Calculated properties

Formula  Space group  System  Functional  Result
Al3Si  P63/mmc  -  DFT-PBE  cell volume per atom 16.1 Å^3/atom
InGaAsSb  R3m  (112̄0)-oriented surface, 4.4 Å slab  DFT-PBE  mean NN distance 2.549 Å; separation of the film's two opposite outermost atomic planes 2.840 Å; minimum interatomic distance 2.463 Å